First-principles data

When Se$_{S}$ (next to 2 Mo and 1 Zr) in orthorhombic MoWZr$_2$S$_8$ (#25) (1 of 16 replaced) is calculated with HSE06+D3(BJ), the DOS near E$_F$ (about ±0.4 eV) is 0.301 states/eV per atom.
We ran r2SCAN on neutral In$_{Au}$ (12-fold site) in orthorhombic In$_2$CuAu$_8$ (#71) (33-atom simulation cell) and found that its DOS near E$_F$ (about ±0.4 eV) is 0.306 states/eV per atom.
We ran r2SCAN on a (001)-oriented tetragonal Ni$_4$Mg$_2$C surface (#141) (5.6 Å thick layer) and found that its DOS near E$_F$ (about ±0.2 eV) is 0.773 states/eV per atom.
We ran HSE03 on a (110) film of Au2AgZn (about 10 Å thick, with In for the outermost Ag) (remark: doubtful) and found that its DOS near E$_F$ (about ±0.2 eV) is 0.277 states/eV per atom.
When the (100) surface of CsRb4F5 (C2/m) (17.4 Å film) is calculated with PBEsol, the IP is 5.16 eV.
When orthorhombic Sn$_2$Cu$_2$Pd$_3$Ni (#47) is calculated with MS1, the DOS near E$_F$ (about ±0.4 eV) is 0.482 states/eV per atom.
When neutral V$_{O}$ (site 8 of 8) in monoclinic BiTeO$_4$ (#9) (vs. pure elements, 24 atoms/cell) is calculated with PBEsol, the defect formation enthalpy ΔH$_f$ is 1.79 eV.
We ran PBEsol+SOC on a (001)-oriented RhU2C2 surface (No. 139) (18.5 Å thick) (remark: doubtful) and found that its surface energy σ is 2.30 J/m^2.
When the (100) surface of BaMgAu2Ga (I-4m2) (8.9 Å film) is calculated with BEEF-vdW (remark: doubtful), the DOS near E$_F$ (about ±0.2 eV) is 0.502 states/eV per atom.
When a (001)-oriented cubic Ir$_2$Ba surface (#212) (8.4 Å thick layer) is calculated with r2SCAN, the surface energy σ is 1.38 J/m^2.
When S substituting for O (site 2 of 4) in IrBi3O7 (Cmcm) (1 in 28) is calculated with PBEsol, the energy of substitution is 2.02 eV.
We ran r2SCAN on triclinic Ga$_3$Zn$_7$ (#2) and found that its DOS near E$_F$ (about ±0.4 eV) is 0.239 states/eV per atom.